First-principles data

monoclinic Hg₃Zn₃Se₄Te₂ (space group Cm), pressurized to 1 GPa by r²SCAN+D3(BJ) → computed smallest direct gap 0.377 eV